1. Co(tmeda) adsorbed on Si-terminated CoSi2(111), tmeda: tetramethylethylenediamine: rev-vdW-DF2 d(Co_ads–Si_surf), shortest 2.29 Å, minimum Co(ads)-Co(surf) bond distance 2.57 Å, d(N_ads–Si_surf), shortest 2.33 Å, maximum C-N bond length within the adsorbate 1.50 Å, C–C bond distance in the adsorbate 1.53 Å, d_Co–N of the adsorbed species 2.08 Å